Computed values

Crystal, Case, Method, Remark, "q_B(reacting Si, TS) from Bader charge analysis [e]", "q_B(reacting N, TS) from Bader charge analysis [e]", "q_B(reacting Hf, TS) from Bader charge analysis [e]", "q_B(reacting Cl, TS) from Bader charge analysis [e]"
amorphous SiO2 with 4.1 OH/nm², "reaction [C6H4N3]* + HfCl4 → Cl* + [C6H4N3]HfCl3 at a full inhibitor layer of benzotriazole (bound by benzotriazole + OH* → C6H4N3* + H2O; 2.1 per nm²), less one molecule per cell,, surface cell area 1.45 nm²", r2SCAN+rVV10, an unconfirmed saddle; one patch of a glass that a learned potential made; the reference layer relaxed to a lower form; the slab has a lower form, 3.26, -0.30, 2.51, -0.75